Task: estimate the LC-ωPBE-D3(BJ)/SMD//B3LYP-D4 result for the oxidative attack of H2O2 on the Si–Si bond of Si(SiH3)2(OH)–SiH3 (a cluster representing silicon) in water (reactants plus 6 explicit H2O, etchant conc. 1 M, multistep oxidative route) (remark: this method missed its lab check).
Answer: free energy of the pre-reaction complex with respect to the isolated reactants at 25 °C 20.6 kJ mol⁻¹, ΔG_TS1 vs. isolated reactants (Si–O bond making plus 2 H transfers, T = 25 °C) 81.3 kJ mol⁻¹, ΔG of the adduct intermediate with respect to the separate reactants at 25 °C 85.8 kJ mol⁻¹, Gibbs free energy change from the free reactants to the second transition state (Si–O bond forms as the Si–Si and O–O bonds break, with 2 hydrogen transfers) at 25 °C 105.5 kJ mol⁻¹ and product-complex free energy at 25 °C, referenced to the free reactants -488.8 kJ mol⁻¹

Q: What does DFT-r2SCAN give for strontium-doped HfO2, monoclinic P21/c polymorph, 3.12% cation-site substitution, 1.56% of O sites vacant as compensation (polar-phase (111) in-plane lattice, ε_∥ = +2%, this phase in its lowest-energy epitaxial orientation, single quasirandom Hf31SrO63 supercell) (remark: not checked against measurements)?
A: The pseudocubic lattice parameter, shortest axis is 4.960 Å, the intermediate pseudocubic lattice parameter is 5.136 Å and the length of the longest pseudocubic cell edge is 5.318 Å.

Q: What does transition-state theory on rev-vdW-DF2//r²SCAN+rVV10 give for the reaction MoO2Cl2 → MoO2Cl* + Cl* on a-TiO2 (4.1 OH/nm²) (lateral cell area 1.46 nm², under 10 Pa of gas) (remark: this method missed its lab check on sticking probabilities; one patch of a glass that a learned potential made; with estimated vibrations)?
A: The log10 of the rate constant from the adsorbed state in s⁻¹ at 250 °C is 10.1.

Q: What does rev-vdW-DF2 give for the band of the symmetric C-H stretch of CH3 bonded to N (3 modes per cell) at the reacting site after the step O-H* + Hf(NEtMe)4 → O-Hf(NEtMe)3* + HNEtMe on OH/H-terminated Si(100)-(2×1) (one of each per dimer, all OH on the same side of the dimer row) (A_cell = 1.2 nm²) (remark: the product may have lower forms)?
A: The average bond length for the stretching mode is 1.109 Å.

Q: What does harmonic transition-state theory on RPBE//rev-vdW-DF2 give for CF3CCHC(CF2)O* → CF2CCHC(CF2)O* + F* on the Al-terminated θ-CuAl2(001) surface (remark: the barrier may be far too high, as the path may not begin at the reactant's lowest pose)?
A: The base-10 logarithm of the forward reaction rate constant in s⁻¹ at 200 °C is 6.9, the base-10 logarithm of the forward reaction rate constant in s⁻¹ at 300 °C is 7.9, the base-10 logarithm of the forward reaction rate constant in s⁻¹ at 400 °C is 8.6 and the common logarithm of the rate constant of the back reaction in s⁻¹ per site, at 300 °C and unit coverages is -4.9.

Q: What does r²SCAN+rVV10 give for a free-standing (-111) film of 8 cation layers cut from monoclinic (P21/c) HfO2 (bare) (remark: not checked against measurements)?
A: The cation-plane spacing d(1–2), numbered from the outermost plane, mean of top and bottom is 3.150 Å, the cation-plane spacing d(2–3), numbered from the outermost plane, mean of top and bottom is 3.138 Å, the cation-plane spacing d(3–4), numbered from the outermost plane, mean of top and bottom is 3.137 Å and the cation-plane spacing d(4–5), numbered from the outermost plane, mean of top and bottom is 3.136 Å.

Q: What does DFT-r2SCAN give for an O atom (bonded to 1 In, 1 Ga and 2 Zn; 2.94 Å from the defect) at interstitial H (charge -1; as H on metal; nearest metals In at 2.1 Å, In at 2.1 Å, Zn at 2.7 Å, Ga at 2.7 Å and In at 2.7 Å) in amorphous InGaZnO4 (remark: such values missed their lab check; a learned potential made the glass; usually not the lowest form at this charge; the sign means little, as η is near 1)?
A: The ¹⁷O C_Q is 1.46 MHz and the EFG tensor asymmetry is 0.95.

Q: What does RPBE on rescaled r²SCAN geometries give for a freestanding 1.12-nm-thick (110)-oriented thin film of molybdenum [Im-3m, cubic] (thickness: 5 atomic layers, adsorbate: N (ordered, top side only), coverage: 7.1 atoms/nm²)?
A: The Fermi-level DOS normalized per conductor atom is 0.679 states/(eV atom).

Q: What does rev-vdW-DF2//r²SCAN+rVV10 give for the reaction O-HfCl3* + OH → O-HfCl2(OH)* + Cl (ligand's substitution by a radical; following O-H* + HfCl4 → O-HfCl3* + HCl; the grafted Hf is bonded to one O and one OH of the surface) on silanol-terminated SiO2(101) in the α-cristobalite structure, α_OH = 4.9 OH/nm² (single silanols only) (lateral cell area of 1.63 nm²) (remark: not checked against measurements; a lower path may exist; an electron probably moves on adsorption; the saddle may be that of another motion; the surface has already gained unpaired spins)?
A: The activation barrier from the adsorbed state is 0.65 eV and the overall activation energy, largest rise from any state to a later one, with desorption included is 1.03 eV.

Task: estimate the optB88-vdW//rev-vdW-DF2 result for the reaction NiCl2(g) + SiH3Cl(g) → NiSi(s) + Cl2(g) + H2(g) + HCl(g) (remark: this method missed its lab check, putting depositions too far uphill).
Answer: E_elec(products) − E_elec(reactants) 0.16 eV, ΔG_rxn (200 °C, each gas at 1 bar) -0.18 eV, ΔG_rxn (300 °C, each gas at 1 bar) -0.24 eV and ΔG_rxn (400 °C, each gas at 1 bar) -0.31 eV

Q: What does HSE06 on r²SCAN+rVV10 geometries give for polar orthorhombic (Pca21) HfO2 with uncompensated vacancies on 4.69% of the O sites (stress-free, Hf32O61 cell, uniform polarization reversal with oxygen crossing the cation planes, through Pbcm)?
A: The calculated energy band gap (at the transition state) is 2.22 eV.

Q: What does DFT-HSE06 give for an O vacancy with 2 neighboring O replaced by 2 N, near the a-HfO2/a-InGa3Zn2O8 interface (at a depth of 0.7 Å in amorphous InGa3Zn2O8 from interface 1) (remark: one site in one model; the defect moves or rebonds away from this site; this method missed its lab check)?
A: The Fermi contact coupling of 14N at the atom carrying the most spin, charge state +1 is 23.2 MHz.

Q: What does DFT-r2SCAN give for the 11 non-hydroxyl O atoms (those within 4 Å of the defect) at interstitial H (charge +1; as a hydroxyl; nearest metals Zn at 2.5 Å, In at 2.7 Å, Ga at 2.8 Å, Ga at 3.0 Å and In at 3.1 Å) in a-InGaZnO (In:Ga:Zn = 3:1:2) (remark: not checked against measurements; a learned potential made the glass; the structure isn't a minimum in HSE06; without the cell's charged background, about 0.2 eV higher per unit of positive charge)?
A: The mean O 1s binding energy shift in the initial-state approximation, relative to the same atoms without the defect is 0.16 eV.

Q: What does rev-vdW-DF2//r²SCAN+rVV10 give for MoCl5 adsorbed on a full inhibitor layer of trimethylamine (bound by NMe3 → C3H8N* + ½ H2; 3.4 per nm²), less one molecule per cell, on bare (110) face of tungsten (slab cell with a surface area of 1.48 nm²) (remark: not checked against measurements)?
A: The molecular ΔE_ads (negative for binding) is -4.07 eV.

Q: What does r²SCAN+rVV10 give for a vacuum-separated Hf0.5Zr0.5O2 (110) slab containing 8 cation layers and constructed from the monoclinic structure (space group P21/c) (alternating Hf and Zr planes, 2×1 supercell, clean surfaces) (remark: not checked against measurements; the k-mesh can miss a band edge)?
A: The electron affinity (E_vac − bulk E_C), higher-E_vac face is 1.83 eV and the electron affinity (EA) based on the bulk conduction band edge, on the side where the vacuum level is lower is 1.79 eV.

Q: What does DD-PBE0 give for H_i defect in amorphous In-Zn oxide, cation ratio In:Zn = 2:1 (remark: a learned potential made the glass; the activation energy is too high, to judge by measurements)?
A: The standard deviation over samples of the long-range migration barrier from the deepest site, charge +1 is 0.19 eV.